According to HSE06 on r2SCAN geometries, an O atom (bonded to 3 Ga; 3.58 Å from the defect) at an O vacancy holding one H (charge -1; as H on metal; the missing O was bonded to 3 Ga; nearest metals Ga at 1.8 Å, Ga at 1.8 Å, Ga at 2.0 Å, Ga at 3.3 Å and Ga at 3.6 Å) in amorphous In-Ga-O with In:Ga = 1:5 (remark: such values missed their lab check; a learned potential made the glass; metals trap two of the electrons, and in HSE06 such forms are almost never as stable as charge +1) has an electric quadrupole coupling constant C_Q of the O-17 nucleus of 7.12 MHz.
At the r²SCAN level, an O atom (bonded to 2 In and 1 Ga; to 3 In and 1 Ga without the defect; 2.98 Å from the defect) at an O vacancy holding one H (charge -1; as H on metal; the missing O was bonded to 3 In and 1 Ga; nearest metals Ga at 2.0 Å, In at 2.3 Å, In at 2.3 Å, In at 2.4 Å and Ga at 2.8 Å) in a-In–Ga–Zn–O with cation ratio In:Ga:Zn = 2:3:1 (remark: such values missed their lab check; a learned potential made the glass; it may ionize in a larger cell; metals trap two of the electrons, and in HSE06 such forms are almost never as stable as charge +1; includes a lasting rearrangement of the glass) shows an electric quadrupole coupling constant C_Q of the O-17 nucleus of 5.07 MHz and an EFG tensor asymmetry of 0.52.
At the LAK on r2SCAN geometries level, an O atom (bonded to 4 Zn at 1.90 to 2.06 Å) in amorphous Ga-Zn-O with Ga:Zn = 1:5 (quenched, defect-free, sample ID 3) (remark: such values missed their lab check; a learned potential made the glass) shows an electric quadrupole coupling constant C_Q of the O-17 nucleus of 2.17 MHz.
According to LAK on r2SCAN geometries, an O atom (bonded to 3 Ga at 1.81 to 1.99 Å) in amorphous Ga2O3 (defect-free, quenched sample 8) (remark: such values missed their lab check; a learned potential made the glass) has an electric quadrupole coupling constant C_Q of the O-17 nucleus of 3.29 MHz.
According to HSE06 on r2SCAN geometries, an O atom (bonded to 4 In; 2.49 Å from the defect) at two interstitial H from a split H2 (charge 0; as one H on metal and a hydroxyl; the metals nearest to either H are In at 1.9 Å, In at 2.1 Å, In at 2.6 Å, In at 2.6 Å and In at 3.1 Å) in amorphous In2O3 (remark: such values missed their lab check; a learned potential made the glass; includes a lasting rearrangement of the glass) has an electric quadrupole coupling constant C_Q of the O-17 nucleus of -0.88 MHz.
According to HSE06 on r2SCAN geometries, an O atom (bonded to 3 Ga; 3.69 Å from the defect) at interstitial H (charge -1; as H on metal; nearest metals Ga at 1.6 Å, Zn at 2.1 Å, Ga at 2.9 Å, Zn at 3.0 Å and Zn at 3.3 Å) in amorphous Ga-Zn-O with Ga:Zn = 1:1 (remark: such values missed their lab check; a learned potential made the glass; usually not the lowest form at this charge) has an electric quadrupole coupling constant C_Q of the O-17 nucleus of 4.54 MHz.
According to LAK on r2SCAN geometries, an O atom (bonded to 2 In and 1 Ga at 1.81 to 2.18 Å) in a-In–Ga–Zn–O with cation ratio In:Ga:Zn = 3:1:1 (quenched, defect-free, sample ID 6) (remark: such values missed their lab check; a learned potential made the glass) has an electric quadrupole coupling constant C_Q of the O-17 nucleus of 4.42 MHz.
At the r2SCAN with semicore states level, an O atom (bonded to 3 In and 1 Zn at 2.12 to 2.20 Å) in amorphous In-Ga-Zn oxide (In:Ga:Zn = 5:1:6) (defect-free, quenched sample 6) (remark: such values missed their lab check; a learned potential made the glass) shows an electric quadrupole coupling constant C_Q of the O-17 nucleus of -2.51 MHz.
According to HSE06 on r2SCAN geometries, an O atom (bonded to 4 In; 3.00 Å from the defect) at interstitial H (charge -1; as H on metal; nearest metals Ga at 1.5 Å, In at 2.5 Å, Ga at 2.6 Å, Ga at 3.1 Å and In at 3.4 Å) in amorphous In-Ga-O with In:Ga = 2:1 (remark: such values missed their lab check; a learned potential made the glass; usually not the lowest form at this charge; includes a lasting rearrangement of the glass) has an electric quadrupole coupling constant C_Q of the O-17 nucleus of 3.33 MHz.
At the LAK on r2SCAN geometries level, an O atom (bonded to 4 Zn; 2.94 Å from the defect) at an O vacancy (charge +2; the missing O was bonded to 4 Zn; nearest metals Zn at 1.9 Å, Zn at 2.2 Å, Zn at 2.5 Å, Zn at 2.5 Å and Zn at 3.3 Å) in amorphous In-Zn-O with In:Zn = 1:5 (remark: such values missed their lab check; a learned potential made the glass) shows an electric quadrupole coupling constant C_Q of the O-17 nucleus of 3.54 MHz.
At the HSE06 on r2SCAN geometries level, an O atom (bonded to 1 In, 1 Ga and 1 Zn; 3.44 Å from the defect) at an O vacancy with one H 3.5 Å away (charge -1; as H on metal; the missing O was bonded to 1 In and 2 Ga; the metals nearest to the vacant site are In at 1.5 Å, Ga at 1.7 Å, In at 2.6 Å, Ga at 2.9 Å and Ga at 3.2 Å) in a-In–Ga–Zn–O with cation ratio In:Ga:Zn = 1:2:1 (remark: such values missed their lab check; a learned potential made the glass; metals trap two of the electrons, and in HSE06 such forms are almost never as stable as charge +1) shows an electric quadrupole coupling constant C_Q of the O-17 nucleus of 5.08 MHz.
At the r²SCAN level, an O atom (bonded to 3 In and 1 Zn; 3.39 Å from the defect) at interstitial H (charge -1; as a hydroxyl; nearest metals Zn at 2.4 Å, Zn at 2.4 Å, In at 2.6 Å, In at 2.7 Å and Zn at 2.7 Å) in amorphous In-Zn oxide (In:Zn = 1:2) (remark: such values missed their lab check; a learned potential made the glass; it may ionize in a larger cell; metals trap two of the electrons, and in HSE06 such forms are almost never as stable as charge +1; includes a lasting rearrangement of the glass; the sign means little, as η is near 1) shows an electric quadrupole coupling constant C_Q of the O-17 nucleus of 2.09 MHz and an EFG tensor asymmetry of 0.93.
According to HSE06 on r2SCAN geometries, an O atom (bonded to 1 In, 1 Ga and 2 Zn; to 1 Ga and 2 Zn without the defect; 3.84 Å from the defect) at interstitial H (charge +1; as a hydroxyl; nearest metals Ga at 2.4 Å, Zn at 2.4 Å, Zn at 2.6 Å, In at 2.6 Å and In at 2.7 Å) in a-In–Ga–Zn–O with cation ratio In:Ga:Zn = 3:2:1 (remark: such values missed their lab check; a learned potential made the glass) has an electric quadrupole coupling constant C_Q of the O-17 nucleus of -4.04 MHz.
At the LAK on r2SCAN geometries level, an O atom (bonded to 2 Ga and 1 Zn; 3.18 Å from the defect) at an O vacancy holding one H (charge +1; as H on metal; the missing O was bonded to 3 Ga; nearest metals Ga at 1.7 Å, Ga at 2.3 Å, Ga at 2.5 Å, Ga at 2.9 Å and Ga at 3.3 Å) in amorphous Ga-Zn-O with Ga:Zn = 5:1 (remark: such values missed their lab check; a learned potential made the glass) shows an electric quadrupole coupling constant C_Q of the O-17 nucleus of 6.02 MHz.
At the r²SCAN level, an O atom (bonded to 2 In and 1 Ga; 2.79 Å from the defect) at interstitial H (charge +1; as a hydroxyl; nearest metals Zn at 2.4 Å, Ga at 2.4 Å, In at 2.4 Å, Zn at 2.6 Å and In at 2.7 Å) in a-In–Ga–Zn–O with cation ratio In:Ga:Zn = 2:1:3 (remark: such values missed their lab check; a learned potential made the glass; includes a lasting rearrangement of the glass; the sign means little, as η is near 1) shows an electric quadrupole coupling constant C_Q of the O-17 nucleus of -5.05 MHz and an EFG tensor asymmetry of 0.99.
At the r²SCAN level, an O atom (bonded to 2 In and 1 Zn; 3.65 Å from the defect) at interstitial H (charge +1; as a hydroxyl; nearest metals In at 2.5 Å, Ga at 2.5 Å, Zn at 2.9 Å, In at 2.9 Å and In at 3.1 Å) in a-In–Ga–Zn–O with cation ratio In:Ga:Zn = 5:1:3 (remark: such values missed their lab check; a learned potential made the glass; includes a lasting rearrangement of the glass) shows an electric quadrupole coupling constant C_Q of the O-17 nucleus of 5.72 MHz and an EFG tensor asymmetry of 0.59.
According to LAK on r2SCAN geometries, an O atom (neighbours Ga at 1.83 Å (which has 4 O), Ga at 1.92 Å (4 O), Ga at 1.96 Å (3 O); 3.3 Å from the defect) at an O vacancy (charge 0; the missing O was bonded to 3 In and 1 Ga; nearest metals Ga at 1.6 Å, In at 2.1 Å, In at 2.6 Å, In at 2.6 Å and Ga at 3.6 Å) in amorphous In-Ga-O with In:Ga = 1:1 (remark: such values missed their lab check; a learned potential made the glass) has an electric quadrupole coupling constant C_Q of the O-17 nucleus of 6.51 MHz and an EFG tensor asymmetry of 0.20.
At the r²SCAN level, an O atom (bonded to 3 In; 2.86 Å from the defect) at interstitial H (charge -1; as H on metal; nearest metals In at 1.9 Å, In at 2.0 Å, In at 2.9 Å, In at 3.1 Å and In at 3.3 Å) in amorphous In-Zn-O with In:Zn = 5:1 (remark: such values missed their lab check; a learned potential made the glass; usually not the lowest form at this charge; includes a lasting rearrangement of the glass) shows an electric quadrupole coupling constant C_Q of the O-17 nucleus of 4.47 MHz and an EFG tensor asymmetry of 0.65.
According to HSE06 on r2SCAN geometries, an O atom (bonded to 3 In; 2.11 Å from the defect) at interstitial H (charge -1; as a hydroxyl; nearest metals Zn at 2.4 Å, Zn at 2.7 Å, Zn at 2.7 Å, In at 2.8 Å and In at 2.9 Å) in amorphous In-Zn oxide (In:Zn = 2:1) (remark: such values missed their lab check; a learned potential made the glass; it may ionize in a larger cell; metals trap two of the electrons, and in HSE06 such forms are almost never as stable as charge +1; includes a lasting rearrangement of the glass) has an electric quadrupole coupling constant C_Q of the O-17 nucleus of 5.04 MHz.
At the LAK on r2SCAN geometries level, an O atom (bonded to 4 In at 2.10 to 2.45 Å) in a-In–Ga–Zn–O with cation ratio In:Ga:Zn = 10:1:1 (quenched, defect-free, sample ID 6) (remark: such values missed their lab check; a learned potential made the glass) shows an electric quadrupole coupling constant C_Q of the O-17 nucleus of 2.36 MHz.
According to LAK on r2SCAN geometries, an O atom (bonded to 1 In, 2 Ga and 1 Zn; 3.23 Å from the defect) at an O vacancy holding one H (charge -1; as H on metal; the missing O was bonded to 2 Ga and 2 Zn; nearest metals Ga at 1.6 Å, Zn at 1.7 Å, Zn at 2.0 Å, Ga at 2.5 Å and Zn at 3.4 Å) in amorphous InGaZnO<sub>4</sub> cooled from the melt at 3 K/ps (remark: such values missed their lab check; a learned potential made the glass; it may ionize in a larger cell; metals trap two of the electrons, and in HSE06 such forms are almost never as stable as charge +1) has an electric quadrupole coupling constant C_Q of the O-17 nucleus of -3.10 MHz.
According to LAK on r2SCAN geometries, an O atom (bonded to 1 In and 3 Zn at 2.00 to 2.12 Å) in a-In–Ga–Zn–O with cation ratio In:Ga:Zn = 1:1:4 (quenched, defect-free, sample ID 5) (remark: such values missed their lab check; a learned potential made the glass) has an electric quadrupole coupling constant C_Q of the O-17 nucleus of 3.56 MHz.
According to HSE06 on r2SCAN geometries, an O atom (bonded to 2 Ga and 1 Zn; 3.20 Å from the defect) at interstitial H (charge +1; as a hydroxyl; nearest metals Zn at 2.4 Å, In at 2.7 Å, In at 2.8 Å, Zn at 2.9 Å and Ga at 3.2 Å) in amorphous In-Ga-Zn oxide (In:Ga:Zn = 1:4:1) (remark: such values missed their lab check; a learned potential made the glass) has an electric quadrupole coupling constant C_Q of the O-17 nucleus of 4.98 MHz.
According to r²SCAN, an O atom (bonded to 2 In and 2 Zn; 3.18 Å from the defect) at interstitial H (charge -1; as H on metal; nearest metals In at 1.9 Å, In at 2.0 Å, In at 2.6 Å, In at 3.2 Å and In at 3.5 Å) in amorphous In-Zn oxide (In:Zn = 1:1) (remark: such values missed their lab check; a learned potential made the glass; usually not the lowest form at this charge; the sign means little, as η is near 1) has an electric quadrupole coupling constant C_Q of the O-17 nucleus of 3.39 MHz and an EFG tensor asymmetry of 0.96.